DFT results

When the (10-11) surface of dilithium telluride in P6_3/mmc is calculated with r2SCAN, the ionization potential (IP) is 4.2 eV.

We ran r2SCAN on rock-salt gadolinium monoarsenide and found that its volumetric mass density is 7.55 g/cm^3, its cohesive energy of the solid is 5.19 eV per atom and its total density of states (TDOS) at E_F is 0.073 per eV per atom.

We ran r²SCAN+U on MoO4Zr in I4_1/amd and found that its magnetization M is 0.3 Bohr magnetons per atom.

We ran r2SCAN on AlFeH6Li in R3 and found that its first-stage gravimetric H2 release capacity is 4.73 %.